LaNiO2 (space group #12) by r²SCAN+U → formation energy -2.40 eV/atom
PtP2S6 (space group #12) by rev-vdW-DF2 → formation energy -0.19 eV/atom
Mn4O5(OH)3 (space group #2) by r²SCAN+U → formation energy -1.69 eV/atom
Mn2GeTaSe6 (space group #6) by r²SCAN+rVV10 → formation energy -0.71 eV/atom
PtSc2O4 (space group #64), nonmagnetic calculation by r2SCAN meta-GGA → formation energy -2.80 eV/atom
MgTiN2 (space group #166) by r2SCAN meta-GGA → formation energy -1.56 eV/atom
LuCoB2O6 (space group P-1) by r²SCAN+U → formation energy -2.63 eV/atom
Ni4AlPSe4 (space group #156) by r²SCAN+rVV10 → formation energy -0.50 eV/atom
Ba4CuInBi4 (space group Cm) by r2SCAN meta-GGA → formation energy -0.85 eV/atom
SrSc2TiS6 (space group #62) by r2SCAN meta-GGA → formation energy -2.03 eV/atom
RbAu (space group #225) by r2SCAN meta-GGA → formation energy -0.26 eV/atom
Nb8Mn12Be3Zn (space group #10) by r2SCAN meta-GGA → formation energy -0.08 eV/atom
Al(N3)3 (space group #221) by r2SCAN meta-GGA → formation energy 0.26 eV/atom
LaYO3 (space group Ibca) by r2SCAN meta-GGA → formation energy -3.75 eV/atom
CaV2O5 (space group Pmmn) by r²SCAN+U → formation energy -2.81 eV/atom
BaCu4O5 (space group #139) by r2SCAN meta-GGA → formation energy -0.97 eV/atom